formula & symmetry & case & functional & result \\
\hline
SiC$_2$ & #164 & under biaxial strain of -0.5% in the (0001) plane & non-SCC DFTB (tight binding) & lowest optical phonon at the zone centre (negative if imaginary) 226.6 cm⁻¹ \\
Ta3NbO10 & Pmm2 & +4.5% uniaxial strain along [001] & DFT-PBE & electron effective mass 0.62 m_e \\